Crystal  Symmetry  Theory  Computed band gap [eV]
PtSnSb2  P-1  HSE06  0.00
MgAs2O6  P-31m  HSE06  5.46